Calculated properties

Compound & Space group & System & Theory & Remark & Result \\
\hline
CrOsO₅ & C2/c & - & PBE+U & - & a 13.13 Å; length of lattice vector b 12.76 Å; lattice parameter c 5.348 Å; conventional-cell β 90.40 degrees \\
Cr₃Fe₃Ga₂C₂ & P4̄m2 & - & MACE-MPA-0 (machine-learned potential) & - & volume per atom 11.2 A^3/atom \\
CdZnO₂ & P4/mmm & at p = 1 GPa & rev-vdW-DF2 & - & DOS within ~0.2 eV of EF 0.084 states/eV per atom \\
Li₂GaAlO₄ & C2/m & - & rSCAN & - & formation energy -2.62 eV/atom \\
BaB₂SnO₆ & R3̄ & - & LAK & - & formation energy -2.70 eV/atom \\
Zn2Cd3S4Te & I-4m2 & - & PBEsol & - & bulk modulus B0 62 GPa \\
InAl₂As₃ & I4̄m2 & - & LAK & - & theoretical bandgap energy 2.05 eV \\
tetragonal PbTiO₃ & - & - & GW (G0W0 from LDA) & - & theoretical bandgap energy 3.18 eV \\
WSeS & Cm & under biaxial strain of +2% in the (001) plane & GFN1-xTB (tight binding) & - & volume per atom 18.4 A^3/atom \\
BeCd₂HgSe₄ & Pmm2 & - & MACE-MPA-0+D3(BJ) (machine-learned potential) & without LO-TO splitting & highest Γ-point phonon frequency 474 cm-1 \\
MgZn₃O₄ & P3m1 & under biaxial strain of +1.2% in the (112̄0) plane & optB88-vdW & - & volume per atom 12.3 A^3/atom \\
Ti4PdPt3Si4 & P-43m & - & PBEsol & - & ν_VRH 0.321; aggregate compressional wave velocity VP 5.691 km/s; S-wave velocity of the polycrystalline material 2.924 km/s; elastic Debye temperature θD 382.7 K \\
Cu₂WS₂Se₂ & - & two-dimensional (2D) nanosheet, -0.8% in-plane biaxial strain & HSEsol & doubtful: the step to a band edge, which was taken from another method's bands, may not hold here & ionization energy 6.31 eV \\
CrFeCl₄ & Cm & - & rev-vdW-DF2 & - & formation energy -0.92 eV/atom \\
Zr₂FeAu₃ & R3̄m & - & EAM (force field) & - & bulk modulus B0 171 GPa \\
ScMn₄Al₈ & I4/mmm & - & PBE & - & highest spin moment of any atom 1.610 μB \\
SnO & - & sheet, +3% biaxial strain in its plane & PBEsol & - & electron affinity (EA) 2.76 eV \\
RhCoAl2 & P4/mmm & - & LDA & doubtful: it includes the strain energy of another functional's geometry & formation energy -0.82 eV/atom \\
In₃GaSe₃S & P3m1 & under biaxial strain of -1.5% in the (0001) plane & PBE+D2 & - & theoretical bandgap energy 0.74 eV \\
SbTaO₄ & Cmmm & - & PBE & - & formation energy -2.01 eV/atom \\
IrCo₅ & C2/m & uniaxial [100] strain of +1.5% & PBEsol & - & total magnetic moment per atom 1.35 μ_B/atom \\
simple cubic Bi & Pm3̄m & - & rSCAN & - & DOS within ~0.2 eV of EF 0.521 states/eV per atom; Fermi velocity averaged over the Fermi surface 17.62 10⁵ m/s \\
HfZr₂O₆ & P3̄m1 & at p = 2 GPa & PBE & - & volume per atom 11.0 A^3/atom \\
RuCo₄Si₁₀ & I4/mmm & under biaxial strain of +2% in the (001) plane & PET-OMat-S (machine-learned potential) & - & E_strain 5.009 meV per atom; average of the two in-plane principal stresses (tension taken as positive) 2.750 GPa \\